Computed values

1. amorphous indium gallium oxide with an atomic In:Ga ratio of 1:2, O atom (bonded to 1 In and 2 Ga at 1.82 to 2.07 Å), undefected host, quenched structure no. 6: LAK on r2SCAN geometries (remark: such values missed their lab check; a learned potential made the glass) quadrupole coupling C_Q of ¹⁷O 4.69 MHz
2. a-InGaZnO (In:Ga:Zn = 3:1:1), O atom (bonded to 3 In and 1 Zn; 3.36 Å from the defect) at an O vacancy (charge +2; the missing O was bonded to 2 In and 1 Ga; nearest metals Ga at 2.1 Å, In at 2.2 Å, In at 2.3 Å, In at 3.1 Å and Zn at 3.4 Å): LAK on r2SCAN geometries (remark: such values missed their lab check; a learned potential made the glass; the sign means little, as η is near 1) quadrupole coupling C_Q of ¹⁷O -2.98 MHz
3. amorphous indium zinc oxide with an atomic In:Zn ratio of 2:1, O atom (bonded to 4 In at 2.15 to 2.51 Å), undefected host, quenched structure no. 6: LAK on r2SCAN geometries (remark: such values missed their lab check; a learned potential made the glass) quadrupole coupling C_Q of ¹⁷O 2.28 MHz
4. amorphous indium zinc oxide with an atomic In:Zn ratio of 5:1, O atom (bonded to 3 In at 2.13 to 2.21 Å), undefected host, quenched structure no. 4: LAK on r2SCAN geometries (remark: such values missed their lab check; a learned potential made the glass) quadrupole coupling C_Q of ¹⁷O -2.05 MHz
5. amorphous Ga-Zn oxide (Ga:Zn = 1:5), O atom (bonded to 1 Ga and 2 Zn at 1.82 to 1.97 Å), defect-free, quenched sample 7: LAK on r2SCAN geometries (remark: such values missed their lab check; a learned potential made the glass) quadrupole coupling C_Q of ¹⁷O 3.57 MHz
6. amorphous indium gallium oxide with an atomic In:Ga ratio of 2:1, O atom (bonded to 3 In; 2.70 Å from the defect) at interstitial H (charge -1; as a hydroxyl; nearest metals In at 2.6 Å, In at 2.8 Å, In at 2.8 Å, In at 2.8 Å and Ga at 2.8 Å): r2SCAN (remark: such values missed their lab check; a learned potential made the glass; metals trap two of the electrons, and in HSE06 such forms are almost never as stable as charge +1; includes a lasting rearrangement of the glass) quadrupole coupling C_Q of ¹⁷O 5.52 MHz, field-gradient asymmetry η 0.55
7. amorphous indium zinc oxide with an atomic In:Zn ratio of 1:1, O atom (bonded to 3 In and 1 Zn; 3.49 Å from the defect) at interstitial H (charge -1; as a hydroxyl; nearest metals In at 2.5 Å, In at 2.5 Å, In at 2.7 Å, Zn at 2.8 Å and In at 2.9 Å): LAK on r2SCAN geometries (remark: such values missed their lab check; a learned potential made the glass; it may ionize in a larger cell; metals trap two of the electrons, and in HSE06 such forms are almost never as stable as charge +1) quadrupole coupling C_Q of ¹⁷O 1.91 MHz
8. amorphous gallium zinc oxide with an atomic Ga:Zn ratio of 1:2, O atom (bonded to 1 Ga and 3 Zn at 1.87 to 2.15 Å) (the lower in coupling of 2 such), undefected host, quenched structure no. 5: LAK on r2SCAN geometries (remark: such values missed their lab check; a learned potential made the glass) quadrupole coupling C_Q of ¹⁷O -3.29 MHz